Simulation summary

Formula  System  Theory  Remark  EA [eV]
CrOCl  two-dimensional crystal  DFT-PBEsol  -  4.95
GeSb2Se4  two-dimensional crystal, both in-plane lattice constants changed by +0.75%  rev-vdW-DF2  doubtful  5.11
Hg2SnBr6  two-dimensional crystal  hybrid DFT (HSE06)  -  4.63
Ge4SSeTe2  sheet  rev-vdW-DF2  doubtful  3.92
ZnAl2S4  sheet  SCAN  -  3.35
ZnGeCl6  two-dimensional crystal, with the lattice vectors of ZnGeBr6  DFT-PBE  -  5.59
WTe2  two-dimensional crystal, in-plane uniaxial ε = +1.6%, ⊥ shortest lattice translation  PW91  -  3.82
HfPt2SSe5  two-dimensional crystal, uniaxial strain of +2% parallel to the shortest primitive vector, no Poisson relaxation  PW91  doubtful  4.80
BN  two-dimensional crystal  DFT-PBE  -  1.21
SnZrF6  two-dimensional crystal, both in-plane lattice constants changed by +1%  DFT-PBEsol  -  2.06
GeSe  sheet  RPBE  doubtful: it relaxed to a cell whose proportions differ from the given one's by over 8%  3.24
VS2  two-dimensional crystal  DFT (r2SCAN)  doubtful  5.64
WMoS2Te2  sheet, +1% biaxial strain in its plane  SCAN  -  4.06
GeBi2Te4  sheet  HSE06@PBE  doubtful  4.53
BiSb3Se2Te4  sheet, +0.8% uniaxial strain in its plane, at right angles to a shortest lattice vector  DFT-PBEsol  -  4.45
SnPtS2Te2  two-dimensional crystal  hybrid DFT (HSE06)  doubtful  4.11